Computed values

At the CCSD(T)//PBE0-D3(BJ) level, the gas-phase reaction PdCp(allyl) → Pd(allyl) + Cp (remark: not checked against measurements) shows a bond dissociation enthalpy (BDE) at 298 K of 348.2 kJ mol⁻¹.
At the PBE0-D3(BJ) level, the gas-phase reaction AlMe3(PMe3) → AlMe3 + PMe3 (remark: this method missed its lab check) shows a bond dissociation enthalpy (BDE) at 298 K of 97.4 kJ mol⁻¹ and a reaction entropy change at 298 K, 1 bar of 158 J/(mol K).
According to ωB97M(2)//PBE0-D3(BJ), the gas-phase reaction MoCl4(OH) → MoCl4 + OH (remark: not checked against measurements) has a bond dissociation enthalpy (BDE) at 298 K of 255.3 kJ mol⁻¹.
According to r2SCAN-D4//PBE0-D3(BJ), the gas-phase reaction GeMe3(OSiH3) → GeMe2(OSiH3) + Me has a bond dissociation enthalpy (BDE) at 298 K of 311.5 kJ mol⁻¹.
At the r2SCAN-D4//PBE0-D3(BJ) level, the gas-phase reaction IrCp(CO)(py) → IrCp(py) + CO (py: pyridine) (remark: not checked against measurements) shows a bond dissociation enthalpy (BDE) at 298 K of 165.6 kJ mol⁻¹.
At the CCSD(T)//PBE0-D3(BJ) level, the gas-phase reaction Ge(NEtMe)2 → Ge(NEtMe) + NEtMe (remark: not checked against measurements) shows a bond dissociation enthalpy (BDE) at 298 K of 289.1 kJ mol⁻¹.
According to ωB97M(2)//PBE0-D3(BJ), the gas-phase reaction As(NMe2) → As + NMe2 (remark: not checked against measurements; a ground state's spin is unsure) has a bond dissociation enthalpy (BDE) at 298 K of 221.5 kJ mol⁻¹.
According to PBE0-D3(BJ), the gas-phase reaction VCl3(OtBu) → VCl3 + OtBu (remark: not checked against measurements) has a bond dissociation enthalpy (BDE) at 298 K of 317.1 kJ mol⁻¹ and a reaction entropy change at 298 K, 1 bar of 178 J/(mol K).
According to ωB97M(2)//PBE0-D3(BJ), the gas-phase reaction Ir(allyl)(chd) → Ir(allyl) + chd (chd: 1,3-cyclohexadiene) (remark: not checked against measurements) has a bond dissociation enthalpy (BDE) at 298 K of 344.3 kJ mol⁻¹.
At the r2SCAN-D4//PBE0-D3(BJ) level, the gas-phase reaction TiCl4(NMe3) → TiCl4 + NMe3 (remark: not checked against measurements) shows a bond dissociation enthalpy (BDE) at 298 K of 62.9 kJ mol⁻¹.
According to PBE0-D3(BJ), the gas-phase reaction PH2Br → PH2 + Br has a bond dissociation enthalpy (BDE) at 298 K of 269.1 kJ mol⁻¹ and a reaction entropy change at 298 K, 1 bar of 120 J/(mol K).
At the ωB97M(2)//PBE0-D3(BJ) level, the gas-phase reaction ZrCl3(acac) → ZrCl3 + acac (acac: acetylacetonato) (remark: not checked against measurements) shows a bond dissociation enthalpy (BDE) at 298 K of 502.3 kJ mol⁻¹.
At the ωB97M(2)//PBE0-D3(BJ) level, the gas-phase reaction Mg(SiH3)Cl → MgCl + SiH3 (remark: not checked against measurements) shows a bond dissociation enthalpy (BDE) at 298 K of 238.6 kJ mol⁻¹.
At the ωB97M-V//PBE0-D3(BJ) level, the gas-phase reaction Cu(hfac)2(NH3) → Cu(hfac)2 + NH3 (hfac: hexafluoroacetylacetonato) (remark: this method missed its lab check) shows a bond dissociation enthalpy (BDE) at 298 K of 62.0 kJ mol⁻¹, a ΔG (298 K, 1 bar) of 26 kJ mol⁻¹, a ΔG (500 K, 1 bar) of 1 kJ mol⁻¹ and a ΔG (700 K, 1 bar) of -24 kJ mol⁻¹.
At the PBE0-D3(BJ) level, the gas-phase reaction CuCp(OH2) → CuCp + H2O (remark: this method missed its lab check) shows a bond dissociation enthalpy (BDE) at 298 K of 84.7 kJ mol⁻¹ and a reaction entropy change at 298 K, 1 bar of 111 J/(mol K).
According to r2SCAN-D4//PBE0-D3(BJ), the gas-phase reaction TaF3(OH)2 → TaF2(OH)2 + F has a bond dissociation enthalpy (BDE) at 298 K of 591.4 kJ mol⁻¹.
At the PBE0-D3(BJ) level, the gas-phase reaction Ir(dmap)3 → Ir(dmap)2 + dmap (dmap: 1-dimethylamino-2-propoxo) (remark: not checked against measurements; the functionals disagree widely) shows a bond dissociation enthalpy (BDE) at 298 K of 201.2 kJ mol⁻¹ and a reaction entropy change at 298 K, 1 bar of 267 J/(mol K).
According to CCSD(T)//PBE0-D3(BJ), the gas-phase reaction InH2(nPr) → InH2 + nPr (remark: not checked against measurements) has a bond dissociation enthalpy (BDE) at 298 K of 254.5 kJ mol⁻¹.
At the ωB97M-V//PBE0-D3(BJ) in PySCF level, the gas-phase reaction SnCl4(NMe3) → SnCl4 + NMe3 (remark: not checked against measurements) shows a bond dissociation enthalpy (BDE) at 298 K of 76.4 kJ mol⁻¹.
At the ωB97M(2)//PBE0-D3(BJ) level, the gas-phase reaction AlCl3(thf) → AlCl3 + THF (thf: tetrahydrofuran) (remark: this method missed its lab check) shows a bond dissociation enthalpy (BDE) at 298 K of 154.9 kJ mol⁻¹.
At the ωB97M-V//PBE0-D3(BJ) level, the gas-phase reaction Ir(CO)3(NO) → Ir(CO)3 + NO (remark: not checked against measurements; unsure, as CCSD(T) disagrees) shows a bond dissociation enthalpy (BDE) at 298 K of 154.6 kJ mol⁻¹, a ΔG (298 K, 1 bar) of 101 kJ mol⁻¹, a ΔG (500 K, 1 bar) of 64 kJ mol⁻¹ and a ΔG (700 K, 1 bar) of 27 kJ mol⁻¹.
According to r2SCAN-D4//PBE0-D3(BJ), the gas-phase reaction Hf(iBu)4 → Hf(iBu)3 + iBu (remark: not checked against measurements) has a bond dissociation enthalpy (BDE) at 298 K of 304.3 kJ mol⁻¹.
At the ωB97M-V//PBE0-D3(BJ) level, the gas-phase reaction Zn(SiCl3)Cl → ZnCl + SiCl3 shows a bond dissociation enthalpy (BDE) at 298 K of 300.5 kJ mol⁻¹, a ΔG (298 K, 1 bar) of 252 kJ mol⁻¹, a ΔG (500 K, 1 bar) of 216 kJ mol⁻¹ and a ΔG (700 K, 1 bar) of 181 kJ mol⁻¹.
At the CCSD(T)//PBE0-D3(BJ) level, the gas-phase reaction SiCl4(AsH3) → SiCl4 + AsH3 (remark: not checked against measurements; a ligand is only loosely held) shows a bond dissociation enthalpy (BDE) at 298 K of 2.6 kJ mol⁻¹.
According to CCSD(T)//PBE0-D3(BJ), the gas-phase reaction FeCpCl(CO)2 → FeCpCl(CO) + CO (remark: a ground state's spin is unsure; a large T1 diagnostic) has a bond dissociation enthalpy (BDE) at 298 K of 134.1 kJ mol⁻¹.
According to CCSD(T)//PBE0-D3(BJ), the gas-phase reaction MoO2(OEt)2 → MoO2(OEt) + OEt (remark: not checked against measurements) has a bond dissociation enthalpy (BDE) at 298 K of 407.7 kJ mol⁻¹.
At the ωB97M(2)//PBE0-D3(BJ) level, the gas-phase reaction Pt(CO)3(PMe3) → Pt(CO)2(PMe3) + CO (remark: not checked against measurements) shows a bond dissociation enthalpy (BDE) at 298 K of 72.1 kJ mol⁻¹.
At the ωB97M-V//PBE0-D3(BJ) level, the gas-phase reaction Si(OMe)3(acac) → Si(OMe)2(acac) + OMe (acac: acetylacetonato) (remark: not checked against measurements) shows a bond dissociation enthalpy (BDE) at 298 K of 294.9 kJ mol⁻¹, a ΔG (298 K, 1 bar) of 239 kJ mol⁻¹, a ΔG (500 K, 1 bar) of 201 kJ mol⁻¹ and a ΔG (700 K, 1 bar) of 163 kJ mol⁻¹.
At the ωB97M-V//PBE0-D3(BJ) level, the gas-phase reaction TaCl4(NMe2) → TaCl4 + NMe2 (remark: not checked against measurements) shows a bond dissociation enthalpy (BDE) at 298 K of 296.7 kJ mol⁻¹, a ΔG (298 K, 1 bar) of 242 kJ mol⁻¹, a ΔG (500 K, 1 bar) of 205 kJ mol⁻¹ and a ΔG (700 K, 1 bar) of 169 kJ mol⁻¹.
At the r2SCAN-D4//PBE0-D3(BJ) level, the gas-phase reaction Rh(acac)(cod) → Rh(acac) + cod (acac: acetylacetonato, cod: 1,5-cyclooctadiene) (remark: not checked against measurements; a ground state's spin is unsure) shows a bond dissociation enthalpy (BDE) at 298 K of 398.7 kJ mol⁻¹.
At the r2SCAN-D4//PBE0-D3(BJ) level, the gas-phase reaction BHBr2 → BBr2 + H (remark: not checked against measurements) shows a bond dissociation enthalpy (BDE) at 298 K of 409.2 kJ mol⁻¹.
At the ωB97M-V//PBE0-D3(BJ) level, the gas-phase reaction GaEt3(PMe3) → GaEt3 + PMe3 (remark: this method missed its lab check) shows a bond dissociation enthalpy (BDE) at 298 K of 77.1 kJ mol⁻¹, a ΔG (298 K, 1 bar) of 26 kJ mol⁻¹, a ΔG (500 K, 1 bar) of -10 kJ mol⁻¹ and a ΔG (700 K, 1 bar) of -46 kJ mol⁻¹.